[DFT-LDA] trigonal W2SSeTe2 (space group P3m1, no. 156), -3% (0001) biaxial strain: reciprocal of the direction-averaged inverse hole effective mass = 1.433 mₑ, E_strained − E_unstrained = 28.13 meV atom⁻¹, mean in-plane stress σ∥ (positive = tensile) = -7.492 GPa
[GGA-PBE] orthorhombic lead tin titanium oxide (Pb2SnTiO6) (space group Amm2, no. 38) (remark: doubtful): reciprocal of the direction-averaged inverse hole effective mass = 0.705 mₑ